[SevenNet-l3i5 (machine-learned potential)] quartz-type GeO2, (0001) face, 9.5 Å film: surface energy = 0.49 J m⁻²